Computed values

Compound, Symmetry, Theory, Remark, K0 [GPa]
V2Ir3Sn, P4/mmm, hybrid DFT (HSE06), doubtful: the cell is unstable against strain in DFT, 263
cobalt aluminum silicide Co₂AlSi, "P4/mmm, tetragonal", DFT-PBEsol, -, 219
Ca2PtNiGe2, P-4m2, hybrid DFT (HSE06), -, 61
magnesium gallium oxide Mg₃Ga₂O₆, "R3m, rhombohedral", DFT-PBEsol, -, 151
Ti2RuAl5, Cmmm, PET-MAD-S 1.6 (machine-learned potential), -, 121
Ge₄Se₂STe, "Cmmm, orthorhombic", SevenNet-l3i5 (machine-learned potential), -, 51
Y2CoAl3, Cm, DFT-PBEsol, -, 86
intermetallic VNi, "P2/m, monoclinic", SevenNet-l3i5 (machine-learned potential), -, 217
fluorite-type nickel disilicide, -, DFT (r2SCAN), -, 160
yttrium indium oxide Y₃InO, "Pm-3m, cubic", SG4, -, 88
Be2CdZnSe4, Amm2, DFT-PBEsol, -, 67
Ta₂TiSiC₄, "P3m1, trigonal", hybrid DFT (HSE06), -, 206
rubidium cesium niobium oxide Rb₂CsNbO₄, "I-42m, tetragonal", DFT-PBEsol, -, 28
Hf3CN2, P-62m, PET-OMAD-S (machine-learned potential), -, 234
scandium gallium aluminum nitride Sc₂GaAl₂N₅, "I-4m2, tetragonal", DFT-PBEsol, -, 172
intermetallic TiCu₂Sn, "I4/mmm, tetragonal", DFT-PBEsol, -, 123
manganese cobalt boride MnCo₃B₂, "Fmm2, orthorhombic", DFT-PBEsol, -, 265
intermetallic Ta₂Mn₃Be, "R-3m, rhombohedral", DFT-PBEsol, -, 255
HfSn₃SSe₇, "P3m1, trigonal", rVV10, -, 35
intermetallic Ta₃W₂Nb, "P4/mmm, tetragonal", DFT-PBEsol, -, 233
LuScGe₂O₇, "C2, monoclinic", DFT-PBEsol, -, 138
CsLiTe, P-6m2, PET-OMAD-S (machine-learned potential), -, 18
LaCuSnS3, Ama2, PET-OMat-S (machine-learned potential), -, 29
SrMgTi₂SnO₈, "Cm, monoclinic", DFT-PBEsol, -, 125